{"formula": "OH-terminated anatase TiO2(001) (4.7 terminal OH nm⁻²)", "case": "O atom (in C6H18N3O3Ti; bonded to 2 O) of the adsorbed product of the step O-Ti(NMe2)3* + O3 → O-Ti(NMe2)2(NMeCH2-OOOH)* (earlier: Ti(NMe2)4 binds at O-H and loses NMe2 as HNMe2), adsorption density 0.78 nm⁻²", "xc": "HSE06 ΔSCF on r2SCAN+rVV10 geometries", "remark": "its lab check passed, but had no case like this; the real surface's full reconstruction is left out; the product may have lower forms; less sure, as electrons probably drifted into a level that the hole pulls down", "core-level O 1s binding energy (from the vacuum level of the adsorbate-free surface, calibrated to one measured line) [eV]": 540.46, "core-level O 1s binding-energy shift (relative to the substrate's own line) [eV]": 4.71}
{"formula": "zinc-blende indium(III) phosphide", "sg": "F-43m", "case": "aluminum interstitial, most stable configuration on the diffusion path", "xc": "DFT (PBEsol)", "remark": "a rival form or path lies close; the same calculation in r2SCAN missed its lab check", "relaxation volume (charge +1, Fermi level at the valence band top) [Å³]": 22.8, "relaxation volume (charge +1, Fermi level at the conduction band bottom) [Å³]": 35.7}
{"formula": "aqueous-phase reaction Si(OH)3-Si(SiH3)2GeH3 + H2O (Si–Si cleavage, SiGe cluster model)", "case": "alternative associative route rather than the lowest found, in neat water with 3 additional explicit waters", "xc": "ωB97M-V/SMD//B3LYP-D4", "remark": "this method missed its lab check", "Gibbs energy barrier at 25 °C (largest rise from the reactants or any minimum reached first) [kJ/mol]": 79.5}
{"formula": "amorphous phase of In-Ga-Zn-O with 3:1:1 cation stoichiometry", "case": "O atom (neighbours Ga at 1.85 Å (which has 4 O), Ga at 1.87 Å (4 O), In at 2.12 Å (5 O); 2.42 Å from the defect) at an O vacancy (charge +2; the missing O was bonded to 2 In and 1 Ga; nearest metals Ga at 2.1 Å, In at 2.2 Å, In at 2.3 Å, In at 3.2 Å and Zn at 3.3 Å)", "xc": "LAK on r2SCAN geometries", "remark": "such values missed their lab check; a learned potential made the glass; includes a lasting rearrangement of the glass", "quadrupole coupling C_Q of ¹⁷O [MHz]": 4.73, "field-gradient asymmetry η": 0.09}
{"formula": "gaseous Mo(NH2)3Cl", "xc": "PW6B95-D3(BJ)//ωB97X-D3(BJ)", "energy of the singlet relative to the triplet [kJ/mol]": 10.7}
{"formula": "vacuum-separated Hf0.5Zr0.5O2 (-111) slab containing 6 cation layers and constructed from the monoclinic structure (space group P21/c)", "case": "Hf and Zr alternating by plane, bare surfaces, substitutional Be on Hf (1) and O vacancies (1) per 44 Å² cell, dopants in the middle of the film", "xc": "LDA on r2SCAN+rVV10 geometries", "remark": "not checked against measurements", "solution energy (taking up wurtzite BeO and giving off monoclinic HfO2) [eV per Be]": 3.215, "magnitude of the change on doping in the vacuum-level step [eV]": 0.32}
{"formula": "sapphire (aluminium oxide)", "case": "platinum atom occupying an aluminum lattice site, charge 0, spin 1/2, about C1 symmetry, nucleus: O with 3 Al at 1.87 to 2.04 Å and 1 Pt at 2.03 Å, 2.03 Å from the atom with the most spin", "xc": "hybrid DFT (HSE06)", "principal ¹⁷O hyperfine value (smallest in size) [MHz]": -9.99, "principal ¹⁷O hyperfine value (middle in size) [MHz]": -10.1, "principal ¹⁷O hyperfine value (largest in size) [MHz]": -21.1, "core-polarization part of the isotropic ¹⁷O hyperfine coupling [MHz]": 2.19}
{"formula": "SiCl4(ads) → SiCl3(ads) + Cl(ads) on Mo3Si(110) (Si termination, Br precoverage 7.4 nm⁻²)", "case": "periodic surface cell of 1.35 square nanometres", "xc": "harmonic transition-state theory on r2SCAN+rVV10//rev-vdW-DF2", "remark": "the same calculation in rev-vdW-DF2 missed its lab check on clean surfaces' barriers; the saddle has no imaginary mode on a rigid slab; the layer rearranges into a higher form than its reference, and a lower one may exist; a lower path may have been missed; may be too fast, as any rise to the separated fragments isn't counted", "log10 of the forward rate constant in s⁻¹ (200 °C)": -17.1, "log10 of the forward rate constant in s⁻¹ (300 °C)": -12.1, "log10 of the forward rate constant in s⁻¹ (400 °C)": -8.5, "log10 of the reaction probability per collision from the gas (300 °C, if the layer doesn't block it)": -24.9}
{"formula": "InAl3As4", "sg": "P-43m", "case": "Cr on In's site, an ordered alloy", "xc": "r2SCAN with HSE06 band edges", "remark": "less sure for a partly filled d or f shell; this method missed its lab check", "transition level above valence band (+1/0) [eV]": 0.47, "transition level below conduction band (+1/0) [eV]": 1.68, "transition level above valence band (0/-1) [eV]": 1.21, "transition level below conduction band (0/-1) [eV]": 0.94}
{"formula": "aqueous complexation reaction [Ce(H2O)8]³⁺ + NO2⁻ = [Ce(NO2)(H2O)7]²⁺ + H2O", "case": "ligand, in any protonation state: nitrite", "xc": "ωB97M-V/C-PCM//B3LYP-D4 with no outer waters", "remark": "the same calculation in ωB97M-V/SMD missed its lab check", "log10 of the binding constant at 25 °C": 10.8}
{"formula": "HCOOH adsorbed on Ru(0001) precovered with 3.1 Me-amd per nm²", "case": "1.59 nm² cell, Me-amd: N,N'-dimethylacetamidinate", "xc": "optB88-vdW//rev-vdW-DF2", "remark": "the same calculation in rev-vdW-DF2 missed its lab check on clean surfaces; the clean surface's cell may differ in width; it binds differently on the clean surface", "change in adsorption energy from the clean surface (positive if weaker) [eV]": 0.29}
{"formula": "reaction MoH2(EtCp)2* + O* → MoH2(cyclo[C(CH2CH2)CHCHCHCH])(EtCp)* + OH* on Mo(110) precovered with 9.1 O per nm²", "case": "periodic surface cell of 1.75 square nanometres", "xc": "harmonic transition-state theory on rev-vdW-DF2", "remark": "this method missed its lab check on clean surfaces' barriers; an adsorbate's ring lies on the surface, and has nearly left its metal; may be too fast, as any rise to the separated fragments isn't counted", "log10 of the forward rate constant in s⁻¹ (200 °C, per site at unit coverages)": -13.7, "log10 of the forward rate constant in s⁻¹ (300 °C, per site at unit coverages)": -9.4, "log10 of the forward rate constant in s⁻¹ (400 °C, per site at unit coverages)": -6.4}
{"formula": "CHCHCHC adsorbed on Al/Cu-terminated η2-CuAl(001) (axes b < c < a)", "xc": "rev-vdW-DF2", "shortest bond from adsorbate C to surface Al [Å]": 1.95, "shortest bond from adsorbate C to surface Cu [Å]": 2.17, "longest C-C bond length within the adsorbate [Å]": 1.44, "longest C-H bond length within the adsorbate [Å]": 1.10}
{"formula": "diamond cubic silicon", "sg": "Fd-3m", "case": "aluminum-oxygen pair (Al_Si–O_i), total spin moment of 1 μB in the 0 charge state and 0 μB in the -1 charge state", "xc": "DD-r2SCAN", "remark": "one charge is never the lowest (negative U); such values missed their lab check", "vertical emission energy if radiative (electron capture at charge 0) [eV]": 0.72, "vertical photoionization energy (hole release from charge 0) [eV]": 0.43}
{"formula": "4H-silicon carbide", "case": "titanium-oxygen pair (Ti_Si–O_i), 4H polytype, charge +1, spin 1/2, on the quasi-cubic site of Si, about Cs symmetry, nucleus: Ti with 1 O at 1.93 Å and 5 C at 1.97 to 2.83 Å, part of the defect, 2.35 Å from the atom with the most spin", "xc": "PBEsol on HSE06 geometries", "remark": "transition-metal guests' couplings missed their lab check; much of the isotropic part may be the PAW potential's error; the orbital term is left out, and may be large", "isotropic ⁴⁷Ti hyperfine coupling a [MHz]": 9.06}
{"formula": "an O vacancy with added H near the interface of amorphous Al2O3 on amorphous In3GaZn2O8", "case": "1.3 Å into the amorphous Al2O3 from interface 1", "xc": "DFT (r2SCAN)", "remark": "one site in one model; the defect moves or rebonds away from this site; a lower state of another sort isn't counted; a lower structure may be missing; the passivant doesn't stay bonded at the defect; includes a wider rearrangement of the stack; not checked against measurements", "binding energy (positive if bound) relative to a free H atom (Fermi level at the VBM of amorphous In3GaZn2O8) [eV]": 4.70, "binding energy (positive if bound) relative to a free H atom (Fermi level at mid-gap of amorphous In3GaZn2O8) [eV]": 4.11, "binding energy (positive if bound) relative to a free H atom (Fermi level at the CBM of amorphous In3GaZn2O8) [eV]": 3.52}
{"formula": "amorphous Ga-Zn oxide (Ga:Zn = 2:1)", "case": "Ga atom (bonded to 5 O; 3.32 Å from the defect) at an O vacancy holding one H (charge +1; as H on metal; the missing O was bonded to 2 Ga and 2 Zn; nearest metals Ga at 2.2 Å, Zn at 2.4 Å, Ga at 2.4 Å, Zn at 2.6 Å and Ga at 3.5 Å)", "xc": "LAK on r2SCAN geometries", "remark": "such values missed their lab check; a learned potential made the glass", "quadrupole coupling C_Q of ⁷¹Ga [MHz]": -12.3}
{"formula": "La2Si2O7 with an amorphous structure", "case": "reaction Si-O + HF → Si-F + H-O of one molecule with one Si-O bond, attack at Si 4-fold coordinated by O, leaving O linked to 1 Si and 2 La at 96° and 108° to the reacting bond, one 1.64 Å bond chosen for low product energy", "xc": "r2SCAN+rVV10", "remark": "not checked against measurements; a learned potential made the glass; other bonds change too; the search is unsure in glasses with a metal", "energy of the molecule beside the bond before it reacts (relative to the free gas and the empty glass) [eV]": -0.86}
{"formula": "the aqueous cleavage of the Mo-O bond of MoO2(OH)-OMoO2OH (a cluster model of MoO3) by two HF", "case": "3 further explicit waters, etchant at 1 mol/L, its parts already together, a path on which the metal first binds the new group", "xc": "LC-ωPBE-D3(BJ)/SMD//B3LYP-D4", "remark": "this method missed its lab check; a lower path may exist; the metal has fewer neighbors than in many solids, so may react far more easily than its film; the metal may hold too few waters; ωB97M-V's barriers on metals are below measured ones; forms with a further bridge, which can be much lower, were left out", "Gibbs energy barrier at 25 °C (largest rise from the reactants or any minimum reached first) [kJ/mol]": 25.6, "log10 of the Eyring rate per bond in s⁻¹ (25 °C, 1 mol/L of preassociated etchant)": 8.3}
{"formula": "gas-phase dissociative ionization e⁻ + Y(NH2)(NMe2)2 → Y(NH2)(NMe2)⁺ + NMe2 + 2 e⁻", "xc": "B2GP-PLYP-D3(BJ)//ωB97X-D3(BJ)", "remark": "not checked against measurements", "thermochemical threshold energy at 0 K [eV]": 8.92}
{"formula": "a-In-Ga-O (cation ratio In:Ga = 1:5)", "case": "Ga atom (bonded to 4 O at 1.80 to 1.88 Å) (the lower in coupling of 2 such), quenched structure 3, no defects", "xc": "LAK on r2SCAN geometries", "remark": "such values missed their lab check; a learned potential made the glass", "quadrupole coupling C_Q of ⁷¹Ga [MHz]": -13.2}
{"formula": "aqueous Si(CH3)2-O in the ring Si(CH3)2O(SiH2O)3", "case": "unreacted, with the bond to be attacked shown as a dash", "xc": "ωB97M-V/SMD//B3LYP-D4", "Si-O Wiberg bond order (bond to the leaving group)": 0.71, "intrinsic atomic orbital charge on the central Si [e]": 1.72, "intrinsic atomic orbital charge on the leaving O [e]": -1.01, "HOMO energy [eV]": -10.355, "LUMO energy (may be a diffuse state) [eV]": 0.922}
{"formula": "wurtzite gallium(III) nitride", "sg": "P6_3mc", "case": "sulfur-fluorine pair (S_N–F_i), global-minimum configuration found for each charge state", "xc": "hybrid DFT (HSE06)", "remark": "not checked against measurements", "lowest principal value of the elastic dipole (positive if it expands the crystal) (charge 0) [eV]": 23.2, "middle principal value of the elastic dipole (positive if it expands the crystal) (charge 0) [eV]": 24.3, "highest principal value of the elastic dipole (positive if it expands the crystal) (charge 0) [eV]": 26.1}
{"formula": "cubic gallium(III) arsenide", "case": "zinc-hydrogen pair (Zn_Ga–H_i), charge 0, C3v symmetry, local vibrational mode: the highest of 2, mainly a stretch of As-H", "xc": "DFT (r2SCAN)", "remark": "rough, as the stretch pulls hard on its neighbours", "harmonic wavenumber [cm-1]": 2204, "harmonic wavenumber (64-site cell, one k-point) [cm-1]": 2209, "harmonic wavenumber (D in place of the defect's H) [cm-1]": 1567}